DFT results

DFT-HSE06 predicts that the (010) surface plane of Al₅Rh₆Ti [Cmmm] (6.3 Å thick film) has a work function φ of 4.75 eV.
SCAN+rVV10 gives a thin film exposing the (100) face of SnZr₂ (ca. 8 Å thick, outermost tin exchanged for lead) a work function φ of 3.97 eV.
PBEsol+SOC gives the (100) surface plane of Mn₂LuGe₂ [I4/mmm] (3.8 Å thick film) a work function φ of 4.45 eV.
r2SCAN+rVV10 gives an isolated sheet of Li₂IrCl₆ (lithium hexachloroiridate(IV)) [R-3] (1L nanosheet) a work function φ of 7.15 eV.
BEEF-vdW gives an isolated sheet of FeCa₂O₃Br [P4/nmm] (1L nanosheet) (remark: not the ground state) a work function φ of 5.33 eV.
BEEF-vdW predicts that the (100) surface of V3Ru4Ni [I4/mmm] (10.5 Å film) has a work function φ of 4.93 eV.
DFT-r2SCAN gives the (101) surface plane of InSc₈S₄ [I4/m] (3.4 Å thick film) a work function φ of 3.08 eV.
DFT (LDA) predicts that an isolated sheet of PdSeS [P3m1] (3L) (remark: doubtful) has a work function φ of 4.87 eV.
TM predicts that the (110) surface of BaPdIn [C2/m] (8.8 Å film) has a work function φ of 3.47 eV.
AM05 gives the (110) surface plane of Heusler AlPd₂Hf [Fm-3m] (9.0 Å thick film) a work function φ of 3.78 eV.
WC predicts that the (11-20) surface plane of Zn₂Rh₃Sb [P-3m1] (8.7 Å thick film) has a work function φ of 4.61 eV.
DFT-HSE06 gives the (100) surface plane of CuPt₂Hf [I4/mmm] (5.9 Å thick film) a work function φ of 4.54 eV.